Simulation summary

HfTiZnGa [No. 119] by PBEsol (remark: without LO-TO splitting) → highest phonon wavenumber at q = 0 (without LO–TO splitting) 247 cm-1
MnSn₂O₂Cl₂ [No. 12] by rVV10 (remark: not the ground state; without LO-TO splitting) → highest phonon wavenumber at q = 0 (without LO–TO splitting) 441 cm-1
Mg₈AuAl₂ [No. 71] by MACE-MPA-0 (machine-learned potential) (remark: without LO-TO splitting) → highest phonon wavenumber at q = 0 (without LO–TO splitting) 273 cm-1
CaPt2GaSi [P4/nmm] by PBEsol (remark: without LO-TO splitting) → highest phonon wavenumber at q = 0 (without LO–TO splitting) 382 cm-1